DFT results

AgMnAtO6 (space group P312) | r2SCAN | site-resolved magnetic moment (Ag): 0.06 μB | site-resolved magnetic moment (Mn): 2.43 μB
Pt<sub>6</sub>CuAl<sub>5</sub> (space group Immm) | r2SCAN | g(E<sub>F</sub>): 0.26 per eV per atom
La6SiTe5 (space group C2/m) | r²SCAN+rVV10 | worst-axis ρ<sub>0λ</sub>: 25.7 ×10⁻¹⁶ Ω m²
Y<sub>4</sub>ZrSi<sub>3</sub> (space group P-31m) | r2SCAN | Y 4d PDOS per atom integrated over occupied states: 2.1 | E<sub>F</sub>-referenced center of mass of the occupied Y 4d partial DOS: -1.76 eV | Zr 4d PDOS per atom integrated over occupied states: 3.0 | E<sub>F</sub>-referenced center of mass of the occupied Zr 4d partial DOS: -1.78 eV | Si 3p PDOS per atom integrated over occupied states: 3.2 | E<sub>F</sub>-referenced center of mass of the occupied Si 3p partial DOS: -2.23 eV
La<sub>2</sub>Pt<sub>3</sub>Al<sub>9</sub> (space group C2/c) | r2SCAN | total m<sub>s</sub> (with SOC): 0.64 μB per formula unit
V<sub>4</sub>Ge<sub>2</sub>CN (space group P-3m1) | r2SCAN | EFG V<sub>zz</sub> (Ge): -18.5 ×10²¹ V/m² | η<sub>Q</sub>(Ge): 0.00 | Ge NQCC (absolute value): 87.7 MHz | highest Ge NQR frequency: 14.6 MHz | EFG V<sub>zz</sub> (C): 0.13 ×10²¹ V/m² | η<sub>Q</sub>(C): 0.00
SrCaAgSn (space group F-43m) | r2SCAN | average QTAIM charge of Sr: 1.31 e | average QTAIM charge of Ca: 1.36 e | average QTAIM charge of Ag: -0.92 e | average QTAIM charge of Sn: -1.75 e
Ba<sub>2</sub>TiTe<sub>4</sub> (space group P2<sub>1</sub>/m) | r²SCAN+rVV10 | pressure coefficient of the band gap dE_g/dP: -80.6 meV/GPa | computed dE_g/d ln V: 1.96 eV | computed hydrostatic deformation potential of the lowest direct gap (dE/d ln V): 1.92 eV | inverse volume compressibility: 24.4 GPa